single molybdenum atom on the (100) face of rhodium by GGA-PBEsol (remark: the same calculation in r2SCAN+rVV10 missed its lab check on barriers) => hopping diffusion barrier in the easiest direction 1.277 eV, barrier for exchange with a surface atom 1.018 eV
monoclinic IGZO (space group No. 10), vanadium substituting for gallium, Ga and Zn ordered in rows, charge +1, spin 1/2, about Cs symmetry, nucleus: O with 1 Ga at 1.87 Å, 2 Zn at 2.02 Å and 1 V at 2.12 Å, 2.12 Å from the atom with the most spin by HSE06 hybrid DFT => isotropic ¹⁷O hyperfine coupling a 2.54 MHz, axial ¹⁷O hyperfine coupling b (A∥ = a + 2b) -1.06 MHz, quadrupole coupling eQVzz/h of ¹⁷O -2.53 MHz, field-gradient asymmetry η 0.07, net spin on the atom (in its Voronoi cell) 0.005 electrons, net p spin on the atom (in its PAW sphere) -0.003 electrons
Si0.5Ge0.5(100), with OH on each dimer's Si and H on its Ge, on alternate sides of the row, reaction OH* + aniline → NHPh* + H2O, 10 Pa gas pressure, 1.22 nm² cell by transition-state theory on HSE06-D3(BJ)//r2SCAN+rVV10 (remark: r2SCAN+rVV10 missed its lab check on sticking probabilities; one random arrangement of the alloy; with estimated vibrations) => log10 of the net rate per site in s⁻¹, ignoring competing reactions (150 °C) -10.9, log10 of the net rate per site in s⁻¹, ignoring competing reactions (250 °C) -9.1, log10 of the net rate per site in s⁻¹, ignoring competing reactions (350 °C) -7.8, log10 of the net rate per site in s⁻¹, ignoring competing reactions (450 °C) -6.9
pristine free-standing h-BN monolayer with one H atom on its surface, at the saddle point for passage through the sheet by rev-vdW-DF2 on r2SCAN+rVV10 geometries (remark: bonds of the sheet break open) => net spin moment 1 μB
α-cristobalite SiO₂(101) surface with a coverage of 4.9 F/nm², etch step (*O)SiF3 + CF4(g) → *OCF3 + SiF4(g) (CF4 breaking the last Si-O back bond; once the site has reacted with 2 HF), cell area 1.63 nm² by HSE06-D3(BJ)//r2SCAN+rVV10 (remark: r2SCAN+rVV10 missed its lab check on barriers) => activation barrier (from the adsorbed state) 3.82 eV, transition-state energy (relative to the separated reactants) 3.73 eV, reverse barrier (from the adsorbed products) 3.85 eV, overall barrier (largest rise from any state to a later one, desorption included) 3.82 eV
AsH₃ on Ru(0001) bearing a (2×2) quarter layer of O at hcp sites, coverage 0.99 per nm², reacted: split into As (on Ru) and 3 × H (on Ru), 3 As-H bonds opened by RPBE (remark: not checked against measurements; other products may be lower) => reactive adsorption energy from the gas (negative if exothermic) -2.06 eV
Sc-doped wurtzite GaN with Sc on 41.7% of cation sites, σ = 0, Ga₂₈Sc₂₀N₄₈ SQS (one configuration), homogeneous P reversal, wurtzite → h-BN-like → inverted wurtzite by HSE06 on r2SCAN+rVV10 geometries => calculated band gap (at the transition state) 2.84 eV
amorphous In-Zn oxide (In:Zn = 1:5), Zn atom (bonded to 4 O; 3.62 Å from the defect) at an O vacancy holding one H (charge -1; as H on metal; the missing O was bonded to 3 In; nearest metals In at 2.1 Å, In at 2.1 Å, In at 2.3 Å, In at 3.5 Å and Zn at 3.5 Å) by r2SCAN meta-GGA (remark: not checked against measurements; a learned potential made the glass; it may ionize in a larger cell; metals trap two of the electrons, and in HSE06 such forms are almost never as stable as charge +1; without the cell's charged background, about 0.2 eV higher per unit of positive charge; with the core hole its sign may differ) => initial-state Zn 1s binding-energy shift (relative to its element's mean in the defect-free film) 0.11 eV, initial-state Zn 1s binding-energy shift (relative to the same atom without the defect) 0.00 eV
cubic boron nitride (space group No. 216), (111) ISF, with a periodicity of 48 Å by TASK on r2SCAN geometries (remark: not checked against measurements; a shift away from the gap comes only from the repetition) => calculated band gap narrowing 0.000 eV, valence band edge relative to the perfect crystal's 0.037 eV, conduction band edge relative to the perfect crystal's 0.037 eV
HF adsorbed on chlorinated α-Al2O3(0001), with 5.1 terminal Cl and 5.1 bridging OH per nm², molecularly adsorbed at 0.73 per nm² by r2SCAN+rVV10 => shortest hydrogen bond (O-H···F, from the surface's H to the acceptor) 1.67 Å, largest change in F-H bond length on adsorption 0.030 Å
bare W(110) slab, (cyclopentadienyl)tris(dimethylamido)zirconium adsorbed on a full inhibitor layer of aniline (bound by aniline → C6H6N* + ½ H2; 2.0 per nm²), less one molecule per cell,, surface cell area 1.48 nm² by transition-state theory on optB88-vdW//r2SCAN+rVV10 (remark: not checked against measurements; with estimated vibrations) => Arrhenius activation energy of molecular desorption (250 °C) 1.44 eV, log10 of the rate constant of molecular desorption in s⁻¹ (150 °C) 7.0, log10 of the rate constant of molecular desorption in s⁻¹ (250 °C) 10.3, log10 of the rate constant of molecular desorption in s⁻¹ (350 °C) 12.5
BHOC(CH₃)(CHC(CH₃)(O))* → BOC(CH₃)(CHC(CH₃)(O))* + H* on Ni(111) by RPBE//rev-vdW-DF2 (remark: not checked against measurements) => reaction energy (each species adsorbed separately) -0.11 eV
O adatom on the Al-terminated Al₃Ti(110) surface, weakest-bound of 7 O_ads per cell (10.0 nm⁻²), lowest-energy site, the rest coadsorbed by rev-vdW-DF2 (remark: the layer reconstructs the surface, and other reconstructions may be lower; metastable, as a structure with one of the layer's atoms under the surface lies lower) => largest displacement of a host atom (in the cell, from all its O atoms together) 1.25 Å, strain energy of the host lattice (in the cell, from all its O atoms together) 2.57 eV
thermal ALD of Ni2Si on Ni-terminated δ-Ni2Si(100) (axes b < a < c) from Ni(iPr-dad)2, then SiHCl3, then H2, doses: 10 Pa for 2 s then 100 Pa for 10 s then 100 Pa for 10 s, with 5 s purges, iPr-dad: 1,4-diisopropyl-1,4-diazabutadiene by a mean-field microkinetic model on rev-vdW-DF2 (worse than guessing on published processes) (remark: this model missed its lab check; growth from the precursor alone may be false; the model has no sink for the precursor's carbon, so any that stays limits growth; some by-products' volatility is assumed; self-limited growth, with solid Si3N4 favoured) => net Ni growth per cycle (200 °C) 1.0 atoms/nm², net Si growth per cycle (200 °C) 0.70 atoms/nm²
amorphous phase of In-Ga-Zn-O with 1:3:6 cation stoichiometry, O atom (bonded to 1 In and 3 Zn; 3.28 Å from the defect) at an O vacancy holding one H (charge +1; as H on metal; the missing O was bonded to 2 Ga and 1 Zn; nearest metals Ga at 1.8 Å, Zn at 2.3 Å, Ga at 2.3 Å, Zn at 3.1 Å and Ga at 3.1 Å) by r2SCAN meta-GGA (remark: such values missed their lab check; a learned potential made the glass) => quadrupole coupling C_Q of ¹⁷O 1.94 MHz, field-gradient asymmetry η 0.58
reaction Ir(EtCp)(CO)2* → Ir(CO)2* + (EtCp)* on Ir(111) by harmonic transition-state theory on rev-vdW-DF2 (remark: this method missed its lab check on barriers) => log10 of the forward rate constant in s⁻¹ (200 °C) 9.1, log10 of the forward rate constant in s⁻¹ (300 °C) 9.9, log10 of the forward rate constant in s⁻¹ (400 °C) 10.4, log10 of the backward rate constant in s⁻¹ (300 °C, per site at unit coverages) 7.2, log10 of the reaction probability per collision from the gas (300 °C) 0.0
clean Si(100)-p(2×2) with buckled dimers, surface Si atom (bonded to 3 Si, and to Ta of the adsorbate; 0.3 Å below the adsorbate-free surface's top heavy atom) beside intact adsorbed TaF5, adsorption density 0.85 nm⁻² by r2SCAN+rVV10 (remark: partly dissociated, with a bond stretched by over 18%) => shortest bond length Si-Si 2.34 Å, longest bond length Si-Si 2.37 Å, bond length Si-Ta (to the adsorbate) 2.70 Å
[ZrF(OH)₄(H₂O)]⁻ in aqueous solution, distorted octahedral singlet complex by B3LYP-D4/C-PCM with no outer waters => bond length from Zr to F 2.052 Å, shortest bond length from Zr to hydroxide 2.040 Å, longest bond length from Zr to hydroxide 2.082 Å, bond length from Zr to water 2.409 Å
amorphous phase of In-Ga-Zn-O with 2:1:2 cation stoichiometry, Zn atom (bonded to 5 O; 3.64 Å from the defect) at interstitial H (charge -1; as H on metal; nearest metals Ga at 1.7 Å, Ga at 1.8 Å, In at 2.7 Å, Zn at 3.0 Å and Ga at 3.3 Å) by LAK on r2SCAN geometries (remark: such values missed their lab check; a learned potential made the glass; usually not the lowest form at this charge) => quadrupole coupling C_Q of ⁶⁷Zn -15.8 MHz
CH₃N(CH₃)CH₂CN(CH₂)CH₃ adsorbed on the Al/Co-terminated CoAl(110) surface by RPBE//rev-vdW-DF2 (remark: the same calculation in rev-vdW-DF2 missed its lab check) => formation energy (against CH4(g), NH3(g) and H2(g)) 8.23 eV
gaseous SnH3(NH2), name: amidotrihydridotin by PBE0-D3(BJ)//ωB97X-D3(BJ) (remark: not checked against measurements; the ion is at best metastable) => adiabatic electron affinity -0.23 eV, anion vertical detachment energy 0.96 eV
m-phase Hf₀.₅Zr₀.₅O₂ (P21/c) with a carbon content of 3.12% of all cations, cell and ions relaxed to zero stress, single Zr₁₆Hf₁₅CO₆₄ SQS cell by DFT-LDA (remark: not checked against measurements) => mean optical permittivity 5.04
In-Zn-O in the amorphous phase (In:Zn at. ratio 1:2), In atom (bonded to 4 O at 2.03 to 2.15 Å), quenched, defect-free, sample ID 2 by LAK on r2SCAN geometries (remark: such values missed their lab check, which had only other elements; a learned potential made the glass) => quadrupole coupling C_Q of ¹¹⁵In 213 MHz
bare Mo(110), inhibitor layer of butanal (bound by butanal → C4H7O* + ½ H2), 1.54 nm² cell, 0.7 molecules per nm² by r2SCAN+rVV10 => work function 4.33 eV